## CeO2ScSe (space group P4mm)
r2SCAN meta-GGA results
absolute value of the nuclear quadrupole coupling constant of oxygen: 0.804 MHz
highest NQR transition frequency for O: 0.237 MHz
Se-site V_zz: 3.97 ×10²¹ V/m²
Se quadrupolar asymmetry parameter η_Q: 0.22

## Co2KSe2 (space group I4/mmm)
r2SCAN meta-GGA results
absolute value of the nuclear quadrupole coupling constant of cobalt: 90.9 MHz
highest NQR transition frequency for Co: 19.1 MHz
Se-site V_zz: -8.52 ×10²¹ V/m²
Se quadrupolar asymmetry parameter η_Q: 0.95

## MnNa2Te6Zr2 (space group C2/m)
r2SCAN+rVV10 results
absolute value of the nuclear quadrupole coupling constant of manganese: 6.16 MHz
highest NQR transition frequency for Mn: 1.75 MHz
Zr-site V_zz: -1.91 ×10²¹ V/m²
Zr quadrupolar asymmetry parameter η_Q: 0.23
absolute value of the nuclear quadrupole coupling constant of zirconium: 8.15 MHz
highest NQR transition frequency for Zr: 2.42 MHz

## Ba2MgS6U (space group P21/c)
r2SCAN+rVV10 results
absolute value of the nuclear quadrupole coupling constant of magnesium: 0.452 MHz
highest NQR transition frequency for Mg: 0.129 MHz
U-site V_zz: -1.93 ×10²¹ V/m²
U quadrupolar asymmetry parameter η_Q: 0.49